Simulation summary

Q: What does RPBE//r2SCAN+rVV10 give for the etch step (*O)TiF3 + HF(g) → *OH + TiF4(g) (HF breaking the last Ti-O back bond; once the site has reacted with 2 HF; Ti in place of the reacting Si atom; the site also has a dative bond to *OH) on hydroxylated α-cristobalite SiO2(101) (4.9 OH/nm², single silanols) (1.63 nm² surface cell) (remark: not checked against measurements; a better way to the gas may need less)?
A: The E_des of the gaseous product is -0.35 eV.